{"compound": "Sn2Ag3Ni3", "space_group": "No. 166", "system": "(11-20) face, film 4.3 angstroms in thickness", "method": "DFT-r2SCAN", "surface energy [J/m²]": 1.02}
{"compound": "Cu2Ti", "space_group": "No. 63", "system": "(010) face, film 6.8 angstroms in thickness", "method": "HSEsol", "work function [eV]": 4.52}
{"compound": "monoclinic barium iridium trioxide", "space_group": "No. 12", "method": "MVS", "density of states within about 0.4 eV of the Fermi level [states/eV per atom]": 0.371, "spin polarisation near the Fermi level [%]": -38.98, "largest spin moment on one atom [μB]": 0.699}
{"compound": "VMoSeTe3", "space_group": "No. 12", "system": "nanosheet, 2-layer slab", "method": "DFT-HSE06", "computed band gap [eV]": 0.00}
{"compound": "Bi3Zr4Y4Sb", "space_group": "No. 38", "method": "DFT-r2SCAN", "volume [Å³ per atom]": 26.3}
{"compound": "Hf3N2", "space_group": "No. 167", "system": "(10-11) face, film 6.8 angstroms in thickness", "method": "MS-PBEl", "computed band gap [eV]": 0.00}
{"compound": "Zn4PdCa2Si3", "space_group": "No. 115", "system": "Cd at the Ca position, 1 in every 8 substituted", "method": "DFT-HSE06", "density of states within about 0.4 eV of the Fermi level [states/eV per atom]": 0.262}
{"compound": "TaNb3W5", "space_group": "Imm2", "method": "DFT-r2SCAN", "density of states within about 0.4 eV of the Fermi level [states/eV per atom]": 0.631, "energy of mixing from Nb4W5 and Ta4W5 in the I4/mmm structure [meV/atom]": 0.239}
{"compound": "Rh5Zn", "space_group": "P4/mmm", "method": "DFT-PBEsol", "bulk modulus [GPa]": 254}
{"compound": "BiCa2F", "space_group": "No. 129", "system": "(001) face, film 8.8 angstroms in thickness", "method": "DFT-r2SCAN", "ionization potential [eV]": 3.23}
{"compound": "InSiTe3", "space_group": "P-31m", "method": "HSE06+D3(BJ)", "computed widest gap near the Fermi level [eV]": 0.969, "computed gap between filled and empty levels [eV]": 0.969}
{"compound": "Sc3Zn4Si2", "space_group": "P-62m", "system": "(10-10) surface, 16.7 Å film", "method": "DFT-r2SCAN", "work function [eV]": 3.38}
{"compound": "BiN9", "space_group": "P-1", "system": "O substituting for N (site 1 of 9), 1 in 36", "method": "r²SCAN+D3(BJ)", "lattice constant a [Å]": 6.348, "lattice constant b [Å]": 6.939, "lattice constant c [Å]": 6.681, "mean distance from the doped site to its nearest neighbour [Å]": 1.180, "change in volume per atom [%]": 0.114}
{"compound": "silver(I) chloride", "space_group": "No. 136", "system": "(110) face, film 22.5 angstroms in thickness", "method": "rVV10", "remark": "doubtful: the cells may differ in a second way, such as a distortion that only some of them made, so their differences needn't come from the stated change", "electron affinity [eV]": 5.07, "expt.": "AgCl (Fm-3m): electron affinity = 3 eV"}
{"compound": "Pd2V2C", "space_group": "No. 166", "system": "(10-11) face, film 7.3 angstroms in thickness", "method": "DFT-r2SCAN", "work function [eV]": 4.30}
{"compound": "AlGa2Ni3", "space_group": "No. 164", "method": "DFT-PBEsol", "volume [Å³ per atom]": 11.8}
{"compound": "Hf2MoZn2", "space_group": "Cmmm", "system": "(100) surface, 7.3 Å film", "method": "PET-MAD-S 1.6 (machine-learned potential)", "surface energy [J/m²]": 2.11}
{"compound": "GaNi8Pt2", "space_group": "No. 12", "system": "(110) face, film 10.4 angstroms in thickness", "method": "DFT-PBEsol", "work function [eV]": 4.96}
{"compound": "AlAgCo2", "space_group": "No. 187", "method": "EAM (force field)", "bulk modulus [GPa]": 127}
{"compound": "RuNb2", "space_group": "No. 139", "method": "optB88-vdW", "computed band gap [eV]": 0.00}
{"compound": "m-hafnium dioxide", "system": "(110) face, film 10.8 angstroms in thickness", "method": "DFT-r2SCAN", "electron affinity [eV]": 1.71, "expt.": "HfO2 (phase not stated): electron affinity = 2.5 eV"}
{"compound": "SrMnNiAs2", "space_group": "I-4m2", "system": "(100) surface, 4.0 Å film", "method": "DFT-PBEsol", "density of states within about 0.2 eV of the Fermi level [states/eV per atom]": 0.225, "spin polarisation near the Fermi level [%]": 75.66, "largest spin moment on one atom [μB]": 3.194}
{"compound": "Co3Ag2Cu2", "space_group": "I4mm", "system": "(100) surface, 5.3 Å film", "method": "BLYP", "density of states within about 0.2 eV of the Fermi level [states/eV per atom]": 0.904, "spin polarisation near the Fermi level [%]": -65.16, "largest spin moment on one atom [μB]": 1.881}
{"compound": "AgNiZr4", "space_group": "No. 124", "method": "EAM (force field)", "volume [Å³ per atom]": 19.8}